Calculated properties

Within r²SCAN+rVV10, 2-atom gold nucleus on α-cristobalite SiO2(101) bearing 4.9 single (non-geminal) silanols per nm² (lowest-lying isomer found, unreacted with the support) (remark: this method missed its lab check) is found to have an Eb/n relative to isolated adatoms (positive = attractive) of 1.37 eV, a detachment energy of one atom to an isolated adatom of 2.75 eV, a formation energy per metal atom (reference: bulk metal) of 1.90 eV and a cohesive energy per atom of the adsorbed cluster, including its bonding to the surface, vs. free atoms (positive = bound) of 1.92 eV.
Within r²SCAN+rVV10, a 2-atom Ru cluster on TiN(111) terminated by a complete O layer at the positions of the next N layer (lowest-lying isomer found, unreacted with the support) (remark: this method missed its lab check; rests on an intact structure that is metastable against reacting with the surface; its magnetic state differs between methods; an idealized termination) is found to have an Eb/n relative to isolated adatoms (positive = attractive) of -0.15 eV, a detachment energy of one atom to an isolated adatom of -0.29 eV, a formation energy per metal atom (reference: bulk metal) of 3.93 eV and a cohesive energy per atom of the adsorbed cluster, including its bonding to the surface, vs. free atoms (positive = bound) of 2.74 eV.